Calculations on triclinic Hf1 S8 V2 Zr1 (P1) with PBEsol+U (remark: doubtful: it includes the strain energy of another functional's geometry) yield an energy of mixing ΔE_mix (reference states: HfVS₄ and ZrVS₄, both in space group Pc) of 0.076 meV atom⁻¹.